DFT results

GdPt₂In₇ in #139 was studied in PBE+U, where its ΔH_f equals -0.47 eV atom⁻¹. Pb₂MgMoO₆ in #87 was studied in DFT (PBE), where its ΔH_f equals -1.83 eV atom⁻¹. TiSiO₄ (titanium orthosilicate) in #186 was studied in DFT (PBEsol), where its ΔH_f equals -2.96 eV atom⁻¹. BiTaN₂Cl₂ in #65 was studied in DFT (PBE), where its ΔH_f equals -0.43 eV atom⁻¹. GaSBr in #59 was studied in DFT (r2SCAN) (remark: doubtful: it includes the strain energy of another functional's geometry), where its ΔH_f equals -0.81 eV atom⁻¹. Within DFT (r2SCAN), LiCaP in P-62m is found to have a ΔH_f of -1.19 eV atom⁻¹. Within DFT (PBE), InGaAlP₃ in #156 is found to have a ΔH_f of -0.39 eV atom⁻¹. Within MACE-MPA-0 (machine-learned potential), TaCo₂Al in #123 is found to have a ΔH_f of -0.40 eV atom⁻¹. Within PET-OMat-S (machine-learned potential), PbHgS₂ in #115 is found to have a ΔH_f of -0.22 eV atom⁻¹. Within PET-OMat-S (machine-learned potential), YSc₂AlN₄ in #139 is found to have a ΔH_f of -1.58 eV atom⁻¹. Within DFT (PBEsol), Mg₃S₂Se in #156 (remark: doubtful: it includes the strain energy of another functional's geometry) is found to have a ΔH_f of -1.34 eV atom⁻¹. α-germanium telluride in #160 was studied in rev-vdW-DF2, where its ΔH_f equals -0.11 eV atom⁻¹. When GeTe (R3m) is measured, the formation enthalpy is -7.8 kcal/mol (298 K). V₅GaC₂ in #140 was studied in DFT (PBE), where its ΔH_f equals -0.38 eV atom⁻¹. Within DFT-LDA, rutile vanadium dioxide is found to have a ΔH_f of -2.77 eV atom⁻¹. As measured, it has a formation enthalpy of -713 kJ/mol (tetragonal). Sn₃Ge₂ in #166 was studied in DFT-LDA, where its ΔH_f equals 0.27 eV atom⁻¹. Within DFT (PBE), W₃MoO₁₂ in #99 is found to have a ΔH_f of -2.11 eV atom⁻¹.